Within r²SCAN, Mn3CoIr2Si6 (C2/m) is found to have a mean distance from Co to its 8 nearest neighbours of 2.413 Å and a mean distance from Ir to its 8 nearest neighbours of 2.476 Å.